With ωB97X-D3(BJ), we obtain for the gas-phase reaction MoOCl4 + Si(NH2)(OSiH3)3 → MoO(NH2)Cl3 + SiCl(OSiH3)3 (second reactant: a molecular model of an amino group on oxide; surface modeled: silicon oxynitride) a reaction entropy at 298 K and 1 bar of 28.2 J/(mol K) and a zero-point contribution to the reaction enthalpy of -0.9 kJ/mol. Calculations on the gas-phase reaction Si(CH3)3(NHSi(CH3)3) + HOSiH2OSiH2OH → Si(CH3)3(OSiH2OSiH2OH) + Si(CH3)3(NH2) (second reactant: a molecular model of a pair of neighbouring silanols; surface modeled: silica) with ωB97X-D3(BJ) yield a reaction entropy at 298 K and 1 bar of 0.6 J/(mol K) and a zero-point contribution to the reaction enthalpy of 1.3 kJ/mol. Calculations on the gas-phase ligand exchange MoF6 + SiH2I2 → MoF5I + SiH2FI with ωB97X-D3(BJ) yield a reaction entropy at 298 K and 1 bar of 21.6 J/(mol K) and a zero-point contribution to the reaction enthalpy of -0.3 kJ/mol. With ωB97X-D3(BJ), we obtain for the VCl$_{3}$ + SiH$_{3}$Cl abstraction channel of the gas-phase VCl$_{4}$ + SiH$_{3}$ reaction a reaction entropy at 298 K and 1 bar of 8.2 J/(mol K) and a zero-point contribution to the reaction enthalpy of 7.8 kJ/mol. With ωB97X-D3(BJ), we obtain for the gas-phase oxidative addition Rh(Me-amd)(CO) + Si2H6 → Rh(Me-amd)(SiH3)2(CO) (Me-amd: N,N'-dimethylacetamidinate) (remark: the bond is only partly broken in the product) a reaction entropy at 298 K and 1 bar of -179.7 J/(mol K) and a zero-point contribution to the reaction enthalpy of 8.7 kJ/mol. With ωB97X-D3(BJ), we obtain for the gas-phase oxidative addition of Si$_{2}$H$_{6}$ to Pt(CH$_{3}$)$_{2}$ to form Pt(SiH$_{3}$)$_{2}$(CH$_{3}$)$_{2}$ (remark: a species has a lower, rearranged form) a reaction entropy at 298 K and 1 bar of -171.1 J/(mol K) and a zero-point contribution to the reaction enthalpy of 10.5 kJ/mol. Calculations on the gas-phase protolysis SiH3N(CH3)2 + HCl → SiH3Cl + HN(CH3)2 with ωB97X-D3(BJ) yield a reaction entropy at 298 K and 1 bar of 8.3 J/(mol K) and a zero-point contribution to the reaction enthalpy of 12.2 kJ/mol. With ωB97X-D3(BJ), we obtain for the gas-phase ligand exchange Ir(acac)(cod) + AlH3 → IrH(cod) + AlH2(acac) (acac: acetylacetonate, cod: 1,5-cyclooctadiene) a reaction entropy at 298 K and 1 bar of 37.9 J/(mol K) and a zero-point contribution to the reaction enthalpy of 6.9 kJ/mol. With ωB97X-D3(BJ), we obtain for the CoCl + CH$_{3}$Cl abstraction channel of the gas-phase CoCl$_{2}$ + CH$_{3}$ reaction a reaction entropy at 298 K and 1 bar of -2.9 J/(mol K) and a zero-point contribution to the reaction enthalpy of 18.2 kJ/mol. Calculations on the gas-phase protolysis WH2Cp2 + N2H4 → WH(NH2NH)Cp2 + H2 with ωB97X-D3(BJ) yield a reaction entropy at 298 K and 1 bar of -38.0 J/(mol K) and a zero-point contribution to the reaction enthalpy of -20.4 kJ/mol. Calculations on the gas-phase ligand exchange NiCp2 + Al(CH3)3 → Ni(CH3)Cp + Al(CH3)2Cp with ωB97X-D3(BJ) yield a reaction entropy at 298 K and 1 bar of 40.2 J/(mol K) and a zero-point contribution to the reaction enthalpy of 1.3 kJ/mol. Calculations on the gas-phase formation of SiHCl$_{2}$I and AlHI$_{2}$ from SiH$_{2}$Cl$_{2}$ and AlI$_{3}$ via ligand exchange with ωB97X-D3(BJ) yield a reaction entropy at 298 K and 1 bar of 16.1 J/(mol K) and a zero-point contribution to the reaction enthalpy of -3.9 kJ/mol. Calculations on the gas-phase formation of TaH(CH$_{3}$)$_{2}$Cl$_{2}$ and BH$_{2}$CH$_{3}$ from Ta(CH$_{3}$)$_{3}$Cl$_{2}$ and BH$_{3}$ via ligand exchange with ωB97X-D3(BJ) yield a reaction entropy at 298 K and 1 bar of 28.6 J/(mol K) and a zero-point contribution to the reaction enthalpy of 4.0 kJ/mol. With ωB97X-D3(BJ), we obtain for the gas-phase oxidative addition of SiH$_{2}$Cl$_{2}$ to RhH(CO)$_{3}$ to form RhH(SiH$_{2}$Cl)Cl(CO)$_{3}$ a reaction entropy at 298 K and 1 bar of -166.6 J/(mol K) and a zero-point contribution to the reaction enthalpy of 6.5 kJ/mol. With ωB97X-D3(BJ) (ωB97X-V for some structures), we obtain for the gas-phase oxidative addition MoCp(CO)(NO) + CH3CH2I → Mo(C2H5)CpI(CO)(NO) a reaction entropy at 298 K and 1 bar of -190.0 J/(mol K) and a zero-point contribution to the reaction enthalpy of 6.8 kJ/mol. With ωB97X-D3(BJ), we obtain for the gas-phase reaction HfCpCl3 + SiH(NH2)3 → HfHCl3 + Si(NH2)3(cyclo[CHCHCHCHCH]) (second reactant: a molecular model of a hydride on nitride; surface modeled: silicon nitride) a reaction entropy at 298 K and 1 bar of 12.0 J/(mol K) and a zero-point contribution to the reaction enthalpy of -9.0 kJ/mol. Calculations on the gas-phase protolysis Pt(CH3)3Cp + HCl → Pt(CH3)2CpCl + CH4 with ωB97X-D3(BJ) yield a reaction entropy at 298 K and 1 bar of -23.4 J/(mol K) and a zero-point contribution to the reaction enthalpy of 7.7 kJ/mol. With ωB97X-D3(BJ), we obtain for the gas-phase protolysis Pt(MeCp)(CH3)3 + CH3OH → Pt(CH3O)(CH3)3 + MeCpH (MeCpH: 1-methylcyclopentadiene) a reaction entropy at 298 K and 1 bar of 27.6 J/(mol K) and a zero-point contribution to the reaction enthalpy of -2.5 kJ/mol. With ωB97X-D3(BJ), we obtain for the gas-phase reaction Al(CH3CH(CH3)O)(CH3)2 + Si(NH2)(OSiH3)3 → Al(NHSi(OSiH3)3)(CH3)2 + CH3CH(CH3)OH (second reactant: a molecular model of an amino group on oxide; surface modeled: silicon oxynitride) (remark: the pair has a much lower bound form, so the molecule may stay on the site instead; the new group bends back onto the metal, which a surface may not allow) a reaction entropy at 298 K and 1 bar of -48.9 J/(mol K) and a zero-point contribution to the reaction enthalpy of 3.9 kJ/mol. Calculations on the gas-phase reaction Si(CH3)3(NHSi(CH3)3) + Si(OH)2(OSiH3)2 → Si(CH3)3(OSi(OH)(OSiH3)2) + Si(CH3)3(NH2) (second reactant: a molecular model of a geminal silanol; surface modeled: silica) with ωB97X-D3(BJ) yield a reaction entropy at 298 K and 1 bar of 7.2 J/(mol K) and a zero-point contribution to the reaction enthalpy of 0.1 kJ/mol. With ωB97X-D3(BJ), we obtain for the gas-phase ligand exchange SiH2Cl2 + SiH3N(CH3)2 → SiHCl2N(CH3)2 + SiH4 a reaction entropy at 298 K and 1 bar of -19.6 J/(mol K) and a zero-point contribution to the reaction enthalpy of -3.0 kJ/mol. Calculations on the gas-phase proton-transfer reaction ZrCl$_{4}$ + HI → ZrCl$_{3}$I + HCl with ωB97X-D3(BJ) yield a reaction entropy at 298 K and 1 bar of 7.2 J/(mol K) and a zero-point contribution to the reaction enthalpy of 2.2 kJ/mol. With ωB97X-D3(BJ), we obtain for the metathesis reaction AlF$_{3}$(g) + SiH$_{3}$N(CH$_{3}$)$_{2}$(g) → Al(N(CH$_{3}$)$_{2}$)F$_{2}$(g) + SiH$_{3}$F(g) a reaction entropy at 298 K and 1 bar of -7.5 J/(mol K) and a zero-point contribution to the reaction enthalpy of 0.4 kJ/mol. With ωB97X-D3(BJ), we obtain for the gas-phase ligand exchange SiH2Cl2 + Al(N(CH3)2)3 → SiHCl2N(CH3)2 + AlH(N(CH3)2)2 a reaction entropy at 298 K and 1 bar of 27.7 J/(mol K) and a zero-point contribution to the reaction enthalpy of -1.4 kJ/mol.